Calculated properties

When Na on Cd's site in Mg2Cd2TeSe3 (C2) is calculated with the study of a defect (r²SCAN+rVV10, along one configuration coordinate), the width of the defect's emission band at half its height, at 300 K is 0.37 eV and the defect's Huang-Rhys factor is 19.6.
When Cr on Bi's site in Bi2MoO6 (Aea2) is calculated with the study of a defect (r²SCAN, along one configuration coordinate), the width of the defect's emission band at half its height, at 300 K is 0.68 eV and the defect's Huang-Rhys factor is 16.9.
We ran the study of a defect (r²SCAN, along one configuration coordinate) on substitutional Tl on the Sr site (Tl(Sr)) in Sr2HfO4 (P42/ncm, no. 138) and found that its width of the defect's emission band at half its height, at 300 K is 0.67 eV and its defect's Huang-Rhys factor is 24.5.
We ran the study of a defect (r²SCAN, along one configuration coordinate) on substitutional As on the O site (As(O)) in Bi2(SeO3)2(SeO4) (C2/c, no. 15) and found that its width of the defect's emission band at half its height, at 300 K is 0.58 eV and its defect's Huang-Rhys factor is 21.4.